According to GGA-PBEsol, beta-silicon nitride (+1.6% biaxial strain in the (0001) plane, other dimensions held) has a mean distance to the nearest neighbour of 1.754 Å, a shortest distance from N to its first shell of neighbours of 1.753 Å and a longest distance from N to its first shell of neighbours of 1.763 Å.
According to rVV10+U, YTiAl2O6 (I-42m, tetragonal) (on the lattice of YLuAl2O6) has a largest spin moment on one atom of 0.781 μB.